Simulation summary

Task: estimate the DFT-PBE result for a (100) film of IrRh5 (about 13 Å thick ({111} on the underlying cubic axes), with Co for the outermost Rh).
Answer: mean distance to the nearest neighbour 2.597 Å, height between the outermost atoms 10.73 Å and distance from a replaced site to the nearest atom of the rest of the film 2.544 Å